Simulation summary

gaseous MgEt2 was studied in PBE0-D3(BJ), where its Mg-C distance (centre to ligand) equals 2.104 Å, its intrinsic atomic orbital charge on the central Mg equals 1.35 e and its Bader charge on the central Mg equals 1.53 e.